Simulation summary

a learned potential predicts that L12 FeNi3 (Pm-3m) (pair: Fe Ni) has a lowest two-atom swap energy from a machine-learned potential (MLIP-relaxed cells, no DFT relaxation) of 0.49 eV and a machine-learned potential energy difference, lowest competing ordering minus the given structure, in cells relaxed by that potential and not by DFT (smallest cells, or any size if clearly below that structure) of 15 meV atom⁻¹.